First-principles data

Ca2La5Si2 (Cmce) was studied in DFT (r2SCAN), where its minimum Si–Si interatomic distance equals 2.47 Å, its distance between the nearest lanthanum and silicon atoms equals 3.14 Å and its distance between the nearest calcium and lanthanum atoms equals 3.95 Å.
La4AlGe3 (Pmm2, no. 25) was studied in DFT (r2SCAN), where its resistivity–mean free path product along the worst axis equals 63.1 ×10⁻¹⁶ Ω m² and its degree of transport spin polarisation equals 1 %.